## Ga9Ag2Mg3 (space group C2/m, no. 12), (100) slab, t_film = 12.0 Å
r2SCAN+SOC results
remark: doubtful: it includes the strain energy of another functional's geometry
surface energy γ: 0.74 J m-2

## In3Mg2 (space group R-3m, no. 166), (0001) slab, t_film = 12.2 Å
HISS results
average DOS within approximately ±0.2 eV of the Fermi level: 0.455 states/eV per atom

## ZnHf5 (space group P4/mmm, no. 123), (110) slab, t_film = 4.4 Å
DFT (LDA) results
WF: 3.71 eV

## Ni2HfSi2 (space group P4/nmm, no. 129)
vdW-DF2 results
remark: doubtful: it includes the strain energy of another functional's geometry
formation energy per atom: -0.42 eV per atom

## FeCo2Ni2 (space group I4mm), Pd substituting for Co (next to 8 Co and 4 Fe), 1 in 18
DFT (PBEsol) results
substitution energy: 0.28 eV

## Mg5Ca3C16 (space group Fmmm, no. 69)
hybrid DFT (HSE06) results
formation energy per atom: 0.25 eV per atom

## Bi2Sb2Se3Te3, free-standing 2D crystal
LAK results
electron affinity (EA): 4.62 eV

## Mn2PbO6 (space group P-31m, no. 162), (11-20) slab, t_film = 7.4 Å
HSE12s results
remark: not the ground state
total magnetic moment per atom: 0.44 μB per atom

## In3P2As (space group Cc, no. 9), (010) slab, t_film = 12.6 Å
DFT (PBEsol) results
electron affinity (EA): 4.17 eV

## GeSbSe (space group C2/m, no. 12), free-standing 2D crystal, 2 monolayers
r2SCAN+rVV10 results
VBM depth below vacuum: 4.76 eV

## ZrNb2C3 (space group Immm), neutral Zr vacancy, 30-atom cell, from the pure elements
DFT (PBEsol) results
formation enthalpy: 6.36 eV

## iron monosilicide (FeSi) (space group Pm-3m, no. 221), (110) slab, t_film = 5.8 Å
DFT (r2SCAN) results
average DOS within approximately ±0.2 eV of the Fermi level: 0.647 states/eV per atom

## Fr2GeP2 (space group Ibam, no. 72)
hybrid DFT (HSE06) results
computed widest DOS gap near the Fermi level EF: 1.768 eV
computed HOMO-LUMO energy gap ΔEHL: 1.768 eV

## In2Ni2Sr (space group C2/m, no. 12)
DFT (PBEsol) results
lowest q = 0 optical phonon frequency ν_opt (minus sign if imaginary): 97.02 cm^-1

## Ta2Hf2Se7Te (space group Pm, no. 6), V_Ta^{0} center (site 2 of 2), 24-atom host supercell, chemical potentials taken from the elemental phases
r2SCAN-L results
remark: doubtful: it includes the strain energy of another functional's geometry
formation enthalpy: 2.59 eV

## yttrium vanadate (YVO4) (space group I4_1/amd, no. 141), Cd_V center, 1/6 substitution
hybrid DFT (HSE06) results
remark: doubtful: it includes the strain energy of another functional's geometry
substitution energy: 13.44 eV

## PdPt (space group P-6m2, no. 187), (11-20) slab, t_film = 6.8 Å
DFT (PBEsol) results
surface energy γ: 2.09 J m-2

## Li2O (space group P42/mnm), (001) surface, 9.2 Å film
DFT (r2SCAN) results
VBM depth below vacuum: 5.02 eV

## ZnCdSeTe (space group Cc, no. 9), (010) slab, t_film = 8.6 Å
hybrid DFT (HSE06) results
average distance from each atom to its closest neighbor: 2.536 Å
film thickness measured between the outermost atomic centers: 7.193 Å
minimum atomic pair distance r_min: 2.423 Å

## Ge3Si5 (space group I-42m, no. 121), Ga_Ge center (site 1 of 2), 1/12 substitution
hybrid DFT (HSE06) results
computed widest DOS gap near the Fermi level EF: 0.873 eV
computed HOMO-LUMO energy gap ΔEHL: 0.000 eV

## Mo3W2Ta3 (space group Immm, no. 71)
EAM (force field) results
remark: without LO-TO splitting
top zone-centre optical mode: 238 cm^-1

## In4MgSr5, (110)-oriented slab, ~9 Å thick
hybrid DFT (HSE06) results
WF: 3.17 eV

## karrooite (magnesium dititanate) (space group Cmcm, no. 63), Ir_Mg center, 1/6 substitution
MS-B86bl results
largest on-site spin moment: 0.108 μB

## AlCuNiZr (space group P-6m2, no. 187), (11-20) slab, t_film = 8.3 Å
DFT (r2SCAN) results
average DOS within approximately ±0.2 eV of the Fermi level: 0.761 states/eV per atom

## mullite-type Al4Bi2O9, Zn_Bi center, 1/4 substitution
DD-r2SCANH results
computed widest DOS gap near the Fermi level EF: 4.299 eV
computed HOMO-LUMO energy gap ΔEHL: 0.844 eV
net spin magnetic moment per cell: 1 μB
largest on-site spin moment: 0.166 μB

## Hf2C (space group R-3m), (11-20) surface, 6.5 Å film
DFT (r2SCAN) results
surface energy γ: 2.93 J m-2

## MoHf4Ge3 (space group I4/mcm, no. 140), (100) slab, t_film = 10.4 Å
hybrid DFT (HSE06) results
remark: doubtful: it includes the strain energy of another functional's geometry
surface energy γ: 2.19 J m-2

## TaZrHfS6 (space group P312, no. 149)
DFT (r2SCAN) results
average DOS within approximately ±0.4 eV of the Fermi level: 0.396 states/eV per atom

## Zn2Cd3S3Se2 (space group Imm2, no. 44), (100) slab, t_film = 6.0 Å
DFT (LDA) results
remark: doubtful: it includes the strain energy of another functional's geometry
surface energy γ: 0.53 J m-2

## Cr8Mn3Si5 (space group Pm-3m, no. 221)
hybrid DFT (HSE06) results
remark: doubtful
atomic volume: 12.1 A^3/atom

## AlIn4As2Sb3 (space group Imm2, no. 44), (100) slab, t_film = 8.9 Å
EV93 results
electron affinity (EA): 3.42 eV

## Al5IrHf (space group P4/mmm, no. 123), Nb_Hf center, 1/4 substitution
HISS results
average DOS within approximately ±0.4 eV of the Fermi level: 0.276 states/eV per atom